{"formula": "bare (100)-oriented copper surface", "case": "O atom (in ClMoO2; bonded to Mo, and to 2 Cu of the surface) of reacted MoO2Cl2 (split into ClMoO2 (on Cu) and Cl (on Cu)), coverage 0.99 per nm²", "xc": "r2SCAN+rVV10", "remark": "other products may be lower", "bond length O-Mo [Å]": 1.79, "shortest bond length O-Cu (to the surface) [Å]": 2.06, "longest bond length O-Cu (to the surface) [Å]": 2.10, "height above the adsorbate-free surface's top heavy atom [Å]": 1.7}